DFT results

pristine Ru(0001), C atom (bonded to 3 H and C) of intact adsorbed Si(nPr)(OMe)3, coverage 0.63 per nm²
functional: r2SCAN+rVV10
shortest C–H bond length: 1.09 Å
longest C–H bond length: 1.10 Å
bonded C–C distance: 1.52 Å
height relative to the topmost heavy atom of the surface before adsorption: 3.6 Å

monoclinic hafnium dioxide [P21/c, #14], complex of H in an interstitial position and W on the Hf site, net spin 2 μB at charge -1 and 1 μB at charge -2, in a metastable form at charge -1
functional: HISS
remark: such barriers missed their lab check, and real ones can be far lower
classical e⁻ capture barrier (CCD curve crossing, q_initial = -1): 0.05 eV
non-radiative electron-capture barrier by Marcus theory, starting from charge state -1: 0.07 eV